Computed values

Task: estimate the ωB97M-V//ωB97X-D3(BJ) result for gaseous RuOCl2 (name: dichlorooxoruthenium) (remark: not checked against measurements; spin-contaminated).
Answer: E(neutral) − E(anion) at the anion's equilibrium geometry 3.33 eV

Task: estimate the PBE0-D3(BJ)//ωB97X-D3(BJ) result for gaseous GaH(NH3) (name: amminehydridogallium) (remark: not checked against measurements; the ion is at best metastable).
Answer: VDE of the anionic complex of weakly interacting fragments 0.35 eV

Task: estimate the r2SCAN-D4//ωB97X-D3(BJ) result for gaseous GaH3(thf) (name: trihydrido(tetrahydrofuran)gallium) (remark: not checked against measurements; the ion is at best metastable).
Answer: VDE of the anionic complex of weakly interacting fragments 1.36 eV

Q: What does CCSD(T)//ωB97X-D3(BJ) give for gaseous MnO3 (name: manganese trioxide) (remark: not checked against measurements)?
A: The E(neutral) − E(anion) at the anion's equilibrium geometry is 3.86 eV.